First-principles data

Compound; Space group; Case; Method; Result
Cu₂Ir; Cmcm; -; r2SCAN; volume 12.6 Å³/atom
Hf2Zr4Ga3N3; P1; -; PET-OMAD-S (machine-learned potential); "transverse speed of sound in a polycrystal 3.066 km/s; elastic Debye temperature 406.2 K"
Zr3AuGa5; P-62m; -; r2SCAN; energy of formation -0.53 eV/atom
TiNiCuAl; F4̄3m; (001) biaxial strain, ε∥ = +1%, ε⊥ = 0; PBEsol; "density of states within about 0.2 eV of the Fermi level 0.522 states/eV per atom; mean Fermi velocity 3.118 10⁵ m/s; energy relative to the unstrained cell 2.773 meV/atom; mean in-plane stress, positive in tension 3.362 GPa"